Compound, Space group, System, Theory, Remark, Magnetic moment [μB per atom], measured
RhCo5, P4/mmm, on the lattice of RhCu5, PBEsol, -, 1.53, -
MnCo2In3, Cmmm, -, HSE06, doubtful: the cell isn't fully relaxed, 1.14, -
L21 MnCo2Al, -, -1.2% biaxial strain in the (111) plane, PBEsol+SOC, -, 1.00, unstrained MnCo2Al (Fm-3m): saturation moment per atom = 1 μB
Hf2Mn3Fe, R-3m, -1% uniaxial strain along [0001], HSE06, -, 1.82, -
YTiF6, Fm-3m, -, LDA (VWN), -, 0.12, -
TiSTe, P-6m2, at 3 GPa, r2SCAN, -, 0.03, -
Na2NiO2, P-3m1, -, PBEsol, -, 0.26, -
Ti2Ag5Au, Cmmm, -, r2SCAN, -, 0.27, -
AlB2-type CrB2, -, +0.75% biaxial strain in the (11-20) plane, vdW-DF2, -, 0.56, -
Bi3FeO, Pm-3m, -, r2SCAN, not the ground state; doubtful, 0.52, -
Sc2MnRu2Sn, P-3m1, -, AM05, -, 0.47, -
MnSi4, I4/mmm, -, PBEsol, -, 0.07, -
GdAuF6, R-3, -, r2SCAN, doubtful: it relaxed to a cell whose proportions differ from the given one's by over 8%, 0.62, -
Fe4CoNiB4, C2/m, -, HSE03, -, 1.37, -
TaVIr2O8, Immm, "+1% biaxial strain in the (001) plane, other dimensions held", r2SCAN, -, 0.04, -
IrMnTe4, P2/m, -, LDA, -, 0.48, -
CrMn2Pd, Fm-3m, -, LDA, doubtful, 1.04, -
Ni3Ag, Pmm2, -, AM05, -, 0.36, -
LuFeNO, P4/mmm, -, r2SCAN+rVV10, -, 1.00, -
B19 TiAu, Pmma, -3% biaxial strain in the (100) plane, HSE06, -, 0.65, -
GdIr2Si2, I4/mmm, "+2% biaxial strain in the (001) plane, other dimensions held", rev-vdW-DF2+U+SOC, -, 0.00, -
HfCo2Ga, Fm-3m, -3% uniaxial strain along [111], PBEsol, -, 0.24, unstrained HfCo2Ga (Fm-3m): saturation moment per atom = 0.135 μB (at 4.2 or 5 K)
Co3PdN, Pm-3m, -, LDA, -, 1.02, -
Fe8B3C, P422, -, PBEsol+SOC, -, 1.22, -